Computed values

With DFT-r2SCAN, we obtain for the H_i–As_Si center in low quartz (SiO2) (q = 0) an atoms-in-molecules (AIM) charge of one oxygen atom 1.3 Å from the defect's center of -1.41 e, an atoms-in-molecules (AIM) charge of one oxygen atom 1.7 Å from the defect's center of -1.39 e, an atoms-in-molecules (AIM) charge of one oxygen atom 1.8 Å from the defect's center of -1.38 e, an atoms-in-molecules (AIM) charge of one oxygen atom 2.0 Å from the defect's center of -1.50 e, an atoms-in-molecules (AIM) charge of one silicon atom 2.9 Å from the defect's center of 3.23 e and a Si Bader charge averaged over 2 atoms located 3.2 Å from the center of the defect of 3.22 e.